Q: What does GGA-PBEsol give for α-Mg2C3 (+1% biaxial strain parallel to (001))?
A: The strain energy per atom is 1.508 meV atom⁻¹ and the mean in-plane stress σ∥ (positive = tensile) is 1.987 GPa.

Task: estimate the PET-OMat-S (machine-learned potential) result for SrLaPt2P2 in P-3m1 (remark: without LO-TO splitting).
Answer: highest-frequency Γ mode without LO–TO splitting 276 cm^-1

Q: What does HSE give for tetragonal Al4 Ge1 Rh1 Sc1 in P4/mmm?
A: The elastic stiffness constant C33 is 202.7 GPa, the elastic stiffness constant C44 is 44.61 GPa, the ν_VRH is 0.289, the polycrystalline P-wave velocity is 6.179 km s⁻¹, the transverse elastic wave velocity in the polycrystal is 3.364 km s⁻¹ and the Debye characteristic temperature from elastic data is 436.4 K.

Q: What does HSE give for monoclinic Bi2 Ge2 Te5 in Cm (+0.8% biaxial strain parallel to (100))?
A: The theoretical minimum direct energy gap is 0.574 eV, the strain energy per atom is 1.047 meV atom⁻¹ and the mean in-plane stress σ∥ (positive = tensile) is 0.677 GPa.

Q: What does GGA-PBEsol give for orthorhombic Al1 In4 P4 Sb1 in Imm2 (at p = 2 GPa)?
A: The electron effective mass m* is 0.07 m0.

Q: What does HSE give for BaPb2Te3 in P-3m1 (-1% biaxial strain in the (0001) plane)?
A: The lowest photon energy hν with α ≥ 10 μm⁻¹ is 2.434 eV, the R(589 nm) is 37.54 %, the index of refraction n for 589 nm light is 4.162, the extinction coefficient k at 589 nm is 0.078, the index of refraction n for 193 nm light is 0.934 and the extinction coefficient k at 193 nm is 1.369.

Task: estimate the LDA result for orthorhombic VRh intermetallic in Cmmm (-3% biaxial strain parallel to (001)).
Answer: average DOS within approximately ±0.2 eV of the Fermi level 0.803 states/eV per atom and mean magnitude of the group velocity on the Fermi surface 2.552 10⁵ m/s

Q: What does r2SCAN+D3(BJ) give for orthorhombic Cd1 Ge2 Mg1 O4 in Pmm2?
A: The volume per atom is 14.3 Å³ per atom.